First-principles data

SrCoNO2 (space group P4/mmm) by PET-OMat-S (machine-learned potential) → atomic volume 11.7 Å³ per atom